Calculated properties

[optB88-vdW//rev-vdW-DF2] Mo(N(CH3)2)4* → Mo(N(CH3)2)3* + N(CH3)2* on Zn-precovered Mo(110) (14.3 Zn nm⁻²), 1.75 nm² cell (remark: the same calculation in rev-vdW-DF2 missed its lab check on clean surfaces' barriers; DFT didn't follow the whole path; it binds differently on the clean surface): transition-state energy relative to that on the clean surface, both referenced to the gas phase = 3.69 eV
[optB88-vdW//rev-vdW-DF2] the reaction H2* → 2 H* on Rh(211) precovered with 2.2 (Cp) per nm², 1.78 nm² cell (remark: the same calculation in rev-vdW-DF2 missed its lab check on clean surfaces' barriers; the layer rearranges into a higher form than its reference, and a lower one may exist; the clean surface's cell may differ in width): transition-state energy relative to that on the clean surface, both referenced to the gas phase = 0.70 eV
[optB88-vdW//rev-vdW-DF2] CH3CH2OH* dissociation into CH3CHOH* + H* on the Ru(0001) surface at an acac coverage of 2.5 nm⁻², 1.59 nm² cell, acac: acetylacetonate (remark: the same calculation in rev-vdW-DF2 missed its lab check on clean surfaces' barriers; the clean surface's cell may differ in width): transition-state energy relative to that on the clean surface, both referenced to the gas phase = 0.03 eV